{"formula": "bare α-quartz SiO2(0001), closed by siloxane bridges", "case": "C atom (in C3H8N; bonded to 3 H and C) of the adsorbed product of the step Hf(NEtMe)4 → Hf(NEtMe)3* + NEtMe*, coverage 0.70 per nm²", "xc": "HSE06 ΔSCF on r²SCAN+rVV10 geometries", "remark": "its lab check passed, but had no case like this; the product may have lower forms", "C 1s core ionization energy (relative to the vacuum level of the surface with no adsorbate, calibrated using one experimental peak) [eV]": 290.92}
{"formula": "clean a-Al2O3 slab", "case": "C atom (bonded to 3 H, and to Al of the surface) of intact adsorbed InMe3, adsorbate coverage of 0.90 per nm²", "xc": "r²SCAN ΔSCF on r²SCAN+rVV10 geometries", "remark": "its lab check passed, but had no case like this; one small patch, and a learned potential made the glass; partly dissociated, with a bond stretched by over 18%; at best metastable, as a reacted form is lower", "C 1s core ionization energy (relative to the vacuum level of the surface with no adsorbate, calibrated using one experimental peak) [eV]": 289.29}
{"formula": "(-111)-oriented monoclinic HfO2 after surface hydroxylation (2.3 × 10¹⁴ terminal and 2.3 × 10¹⁴ bridging OH groups/cm²)", "case": "C atom (in C5H12CuSi; bonded to 3 H and Si; one of 3 alike) of the adsorbed product of the step O-H* + Cu(hfac)(vtms) → O-Cu(vtms)* + Hhfac (vtms = vinyltrimethylsilane), adsorbate coverage of 0.76 per nm²", "xc": "PBEsol ΔSCF on r²SCAN+rVV10 geometries", "remark": "its lab check passed, but had no case like this; the product may have lower forms", "C 1s core ionization energy (relative to the vacuum level of the surface with no adsorbate, calibrated using one experimental peak) [eV]": 289.45}